BaCuSF in P4/nmm, No. 129 (lattice parameters set to BaCuSeF values) was studied in DFT-LDA (remark: without LO-TO splitting), where its highest zone-center phonon equals 281 cm⁻¹.
Zn2SeTe in P3m1 was studied in DFT-LDA, where its formation energy equals -0.5 eV per atom.